Simulation summary

dissociation of cyclo[CH$_2$CH$_2$CH$_2$CHCH$_2$CH$_2$CHCH]* into COD* and H* on the Ru(0001) surface, cod: 1,5-cyclooctadiene; rev-vdW-DF2 (remark: this method missed its lab check); E$_{TS}$ − E$_{IS}$, with the adsorbed reactant as initial state 0.50 eV
silicon nitride cluster model SiF$_3$-N(SiH$_3$)$_2$ in the second intermediate state of its Si–N bond-breaking reaction with H$_3$PO$_4$ in water, 3 further explicit waters, etchant at 1 mol/L, associative path; at this point: adduct; B3LYP-D4/C-PCM; Si–N distance to the leaving group 1.962 Å; length of the new Si-O bond 1.663 Å; ∠(new ligand–central atom–leaving group) 86 degrees
interstitial H in amorphous Ga-Zn oxide (Ga:Zn = 1:2), 156-atom sample no. 3, Fermi level at the conduction band minimum, against ½H2; DD-PBE0 (remark: a learned potential made the glass; the activation energy is too high, to judge by measurements); E$_f$ + E$_m$ (lowest formation energy, long-range migration barrier), q = +1 1.24 eV
amorphous In-Ga-Zn oxide (In:Ga:Zn = 2:1:2), Ga atom (with a share of the trapped electrons; neighbours O at 1.90, 1.94 and 1.97 Å; nearest metal In at 2.75 Å; 1.58 Å from the defect) at an O vacancy (charge 0; the missing O was bonded to 3 In and 1 Ga; nearest metals Ga at 1.6 Å, In at 1.9 Å, In at 2.4 Å, In at 2.4 Å and Ga at 3.5 Å); LAK on r²SCAN geometries (remark: such values missed their lab check; a learned potential made the glass); ⁷¹Ga QCC (C_Q) -21.1 MHz; asymmetry parameter of the nuclear quadrupole interaction 0.23
Si(111) with one H on each top Si atom, etch step (*Si)SiH2F → *SiH + SiHF(g) (SiHF leaving), 1.15 nm² cell; RPBE//r²SCAN+rVV10 (remark: r2SCAN+rVV10 missed its lab check on barriers; the products lie above the transition state; the saddle covers only part of the step; the saddle may be that of another motion); activation energy 1.88 eV; overall activation energy with desorption included, taken as the largest climb from any state to a later one 1.92 eV
a-InGaO (In:Ga = 1:1), O atom (neighbours Ga at 1.82 Å (which has 4 O), In at 2.13 Å (5 O), In at 2.34 Å (6 O); 3.25 Å from the defect) at an O vacancy holding two H (charge 0; as two H on metals; the missing O was bonded to 2 In and 1 Ga; nearest metals Ga at 1.9 Å, In at 2.1 Å, In at 2.2 Å, Ga at 3.6 Å and In at 3.7 Å); r²SCAN ΔSCF (remark: not checked against measurements; a learned potential made the glass); O 1s core-level shift (CLS) from the mean O binding energy in the pristine film -0.33 eV
thermal ALD of Ni2Si on Ni-terminated δ-Ni2Si(100) (axes b < a < c) from Ni(iPr-dad)2, then SiH3N(CH3)2, doses: 10 Pa for 2 s then 100 Pa for 10 s, with 5 s purges, iPr-dad: 1,4-diisopropyl-1,4-diazabutadiene; a mean-field microkinetic model on r²SCAN+rVV10//rev-vdW-DF2 (worse than guessing on published processes) (remark: this model missed its lab check; growth from the precursor alone may be false; the model has no sink for the precursor's carbon, so any that stays limits growth; saturation is unsure, as dense layers rebuild the surface; unlimited, CVD-like growth from an endless supply of gas, off the film's composition, with solid C favoured; the precursor alone deposits more if its residues can form a compound; may be a numerical spike); net areal density of Ni atoms added per cycle at 300 °C 2.8 atoms/nm²; net areal density of Si atoms added per cycle at 300 °C 5.6 atoms/nm²
(211) twin grain boundary in C11b WSi$_2$; DFT (r2SCAN) (remark: not checked against measurements); work of separation (W$_{sep}$) 3.33 J/m^2
CaPdIn4 (space group Cmcm), r2SCAN structure, axes a < c < b; LAK; ballistic conductance per unit area across the (001) plane 0.442 ×10¹⁵ S/m²; ballistic conductance per unit area across the (100) plane 0.528 ×10¹⁵ S/m²; ballistic conductance per unit area across the (010) plane 0.380 ×10¹⁵ S/m²; ballistic conductance per unit area across the (110) plane 0.524 ×10¹⁵ S/m²; ballistic conductance per unit area across the (101) plane 0.510 ×10¹⁵ S/m²; ballistic conductance per unit area across the (011) plane 0.446 ×10¹⁵ S/m²
B substituting for Si at the coincidence interface of C54 TiSi2(001) with Ta-terminated WC-type TaN(0001), one solute atom per 1.38 nm², matched at 7:19 surface cells, rotated by 4.2°, TaN strained by -1.2% and -1.8%, with a the shortest axis and c the longest; DFT (r2SCAN) (remark: this method missed its lab check; an idealized interface, with no sites tried inside the TaN; the host has moments that may be an artifact; the conductor would break within itself first); Rice-Wang change in work of separation per solute atom, solute on the TiSi$_2$ fracture surface (negative if embrittling) -0.71 eV; change in work of separation per unit area, solute on the TiSi$_2$ fracture surface -0.08 J/m^2
gaseous SiCl3(OAc); PBE0-D3(BJ); r(Si-Cl) between the central atom and the ligand 2.018 Å; shortest centre–ligand Si–O bond length 1.649 Å; longest Si-O bond length, centre to ligand 2.922 Å; intrinsic atomic orbital partial charge on the central silicon 1.31 e; net Bader charge on the Si center 3.05 e
silanol-terminated SiO$_2$ (α-cristobalite, (101) face) with 4.9 single ≡Si–OH sites per nm², O atom (in Cl3H2HfO3Si; bonded to H and Hf; accepting an H bond from O; one of 2 alike) of the adsorbed product of the step Hf-O-H* + SiCl4 → Hf-O-SiCl3* + HCl (earlier: HfCl4 binds at O-H and loses Cl as HCl, then H2O replaces the grafted group's Cl with OH, releasing HCl (three times)), coverage 0.61 per nm²; r²SCAN ΔSCF on r²SCAN+rVV10 geometries (remark: not checked against measurements; the product may have lower forms); O 1s chemical shift referenced to the oxygen atom bonded to 2 H in the free H$_2$O molecule -2.00 eV; initial-state component of the O 1s binding energy shift with respect to O coordinated by 2 H atoms in gaseous H$_2$O 0.51 eV; final-state term of ΔBE(O 1s) vs. gas-phase H$_2$O (reference O bonded to 2 H) -2.51 eV
low-density a-InGaZnO$_4$ model with ρ = 5.53 g·cm⁻³, O atom (bonded to 1 In, 1 Ga and 1 Zn at 1.85 to 2.10 Å), defect-free, quenched sample 4; DFT (r2SCAN) (remark: such values missed their lab check; a learned potential made the glass); NQCC C_Q for ¹⁷O 4.90 MHz; asymmetry parameter of the nuclear quadrupole interaction 0.36
an N dangling bond (backed by three Ga) near the interface of SiO2 on the polar faces of Al0.25Ga0.75N, 1.1 Å into the Al0.25Ga0.75N from interface 2, the N face, (000-1), of Al0.25Ga0.75N against SiO2, Fermi level at the VBM of Al0.25Ga0.75N, against H2 molecules; HISS (remark: one site in one model; not checked against measurements); E$_f$ from the H-passivated site, q = 0 2.73 eV; E$_f$ from the H-passivated site, q = -1 5.13 eV
m-phase HfO$_2$ (P21/c), W dopant at 12.5% of cation sites, compensating cation vacancies at 6.25% of cation sites, stress-free, one quasi-random Hf26W4O64 cell; hybrid DFT (HSE06) (remark: not checked against measurements); mean optical dielectric constant 4.34
W2C (space group P-31m), Cu migration by the vacancy mechanism, on W's site, paired with a vacancy of W; DFT (r2SCAN) (remark: this method missed its lab check); diffusion activation energy at constant vacancy concentration 2.69 eV
GaAl$_7$N$_8$ (space group Cm), W atom occupying a Ga lattice site ($\mathrm{W_{Ga}}$), an ordered alloy; r²SCAN with HSE06 band edges (remark: spin-orbit coupling matters here, and is left out; less sure for a partly filled d or f shell; an unsure finite-size correction; the host's gap may be too narrow); charge-state transition level (+3/+2) referenced to the VBM 1.70 eV; charge-state transition level (+3/+2) under the CBM 3.53 eV
IrAl (space group Pm-3m), (100) surface, outer planes as cut: Ir/Al/Ir/Al at depths of 0.0/1.5/3.0/4.5 Å; rev-vdW-DF2 (remark: not checked against measurements); surface energy (at mid-range chemical potentials) 3.6 J/m^2; surface energy (Al-poor limit) 2.9 J/m^2; surface energy (Al-rich limit) 4.2 J/m^2
a-In–Ga–Zn–O with cation ratio In:Ga:Zn = 1:1:4, O atom (bonded to 1 In and 3 Zn at 1.96 to 2.22 Å), defect-free, quenched sample 2; r²SCAN with semicore states (remark: such values missed their lab check; a learned potential made the glass); NQCC C_Q for ¹⁷O -2.94 MHz
aqueous cleavage of the Ge-Si bond of Ge(OSiH3)(SiH3)2-SiH3 (a cluster model of SiGe under its native oxide) by F⁻, 3 further explicit waters, etchant at 1 mol/L, associative path; ωB97M-V/C-PCM//B3LYP-D4 (remark: this method missed its lab check; the change with temperature is unreliable; ωB97M-V's barriers for Ge and SiGe are far above those from measured etch rates); log10 of the reaction rate per bond in 1/s from the Eyring equation at 80 °C with 1 M etchant -9.0
isolated system of one neutral beryllium atom and one neutral barium atom, lowest electronic state found; scalar-relativistic r²SCAN; E$_{HOMO}$ at R = 1.5 Å -3.18 eV; E$_{HOMO}$ at R = 1.6 Å -3.17 eV; E$_{HOMO}$ at R = 1.8 Å -3.12 eV; E$_{HOMO}$ at R = 2 Å -3.20 eV; E$_{HOMO}$ at R = 2.2 Å -2.95 eV; E$_{HOMO}$ at R = 2.4 Å -2.62 eV
a free-standing (110) film of 6 cation layers cut from tetragonal (P42/nmc) HfO2, indexed on a 3.6 × 3.6 × 5.2 Å cell, with 2 HF taken up on each face per 26 Å² cell; r²SCAN+rVV10 (remark: not checked against measurements; it may have no barrier to the lower form; only metastable); separation of cation layers 1 and 2 (layer 1 outermost, mean of the two faces) 2.529 Å; separation of cation layers 2 and 3 (layer 1 outermost, mean of the two faces) 2.516 Å; separation of cation layers 3 and 4 (layer 1 outermost, mean of the two faces) 2.525 Å
gas-phase reaction Sb(nPr)3 → Sb(nPr)2 + nPr; a collision-limit estimate on ωB97M(2)//PBE0-D3(BJ) (remark: not checked against measurements); upper bound on log10(k∞/s⁻¹) at 200 °C -6.4; upper bound on log10(k∞/s⁻¹) at 300 °C -1.7; upper bound on log10(k∞/s⁻¹) at 400 °C 1.7
germanium (100) surface (2×1) whose dimers each carry one hydrogen atom and one OH group, with all the groups on the same side of the row, Cl atom (in ClMoO2; bonded to Mo) of the adsorbed product of the step O-H* + MoO2Cl2 → O-MoO2Cl* + HCl, coverage 0.78 per nm²; HSE06 ΔSCF on r²SCAN+rVV10 geometries (remark: its lab check passed, but had no case like this; the product may have lower forms; less sure, as electrons probably drifted into a level that the hole pulls down); Cl 2p3/2 XPS peak position on a binding-energy scale zeroed at the adsorbate-free surface's vacuum level and calibrated with one measured line 203.88 eV